Simulation summary

[TASK on r2SCAN+rVV10 geometries] short-circuited W(110)/Pca2_1-Hf0.5Zr0.5O2(001)/W(110) heterostructure, 8 cation planes thick, ordered alloy, bcc W strained to fit the film, abrupt single-domain model, polarization counted from cubic fluorite, with 1/2 O removed and 1/2 F added for each outermost cation at its top interface, polarized toward the top interface (remark: not checked against measurements): out-of-plane internal field E_int in the film (positive if parallel to the polarization) = 0.9 MV/cm
[PBEsol on r2SCAN+rVV10 geometries] a shorted capacitor of polar (Pca21) Hf0.5Zr0.5O2 (001) between Mo(110) electrodes, 8 cation planes thick, ordered alloy, bcc Mo strained to fit the film, abrupt single-domain model, polarization counted from cubic fluorite, with 1 O removed for each outermost cation at its top interface, polarized toward the top interface (remark: not checked against measurements): out-of-plane internal field E_int in the film (positive if parallel to the polarization) = -4.9 MV/cm
[PBEsol on r2SCAN+rVV10 geometries] a shorted capacitor of polar (Pca21) Hf0.5Zr0.5O2 (111) between Ru(0001) electrodes, 6 cation planes thick, ordered alloy, hcp Ru strained to fit the film, abrupt single-domain model, polarization counted from cubic fluorite, with Al in place of all the outermost cations and 1/2 O removed for each outermost cation at its top interface, polarized away from the top interface (remark: not checked against measurements): out-of-plane internal field E_int in the film (positive if parallel to the polarization) = 0.2 MV/cm
[TASK on r2SCAN+rVV10 geometries] a shorted capacitor of tetragonal (P4mm) PbTiO3 (001) between Pt(001) electrodes, 17 cation planes thick, ending in TiO2, fcc Pt strained to fit the film, abrupt single-domain model, with Zr in place of all the outermost cations at its top interface, polarized away from the top interface (remark: not checked against measurements): out-of-plane internal field E_int in the film (positive if parallel to the polarization) = 0.1 MV/cm